Simulation summary

compound & space group & functional & net magnetic moment [μB per atom] \\
\hline
S8O & Cmc21 & revPBE+D3 & 0.00 \\
RbCuCrF6 & C2 & r2SCAN+U & 0.00 \\
CsAgH2 & I4/mcm & r2SCAN & 0.00 \\
MgZrNiCd & F-43m & r2SCAN+rVV10 & 0.00 \\
Y2O2Te & I4/mmm & PBE & 0.00 \\
MnRuH2 & R-3m & r2SCAN & 0.00 \\
NaAsSeS & Cc & rev-vdW-DF2 & 0.00 \\
Ta9C8S2 & R-3m & r2SCAN+rVV10 & 0.00 \\
Li2Ag2In & P41212 & r2SCAN & 0.00 \\
RbAlMo2O8 & P-3m1 & r2SCAN & 0.00 \\
MgIn2F4 & Imm2 & r2SCAN & 0.00 \\
Y2OsAl4Ge2 & I4/mmm & r2SCAN & 0.00 \\
Li2CN2 & Fdd2 & r2SCAN+rVV10 & 0.00 \\
MgPt2O4 & I41 & r2SCAN & 0.00 \\
CoSn-type TaN & - & r2SCAN & 0.00 \\
Li3Fe2O6 & Fdd2 & r2SCAN+U & 0.00 \\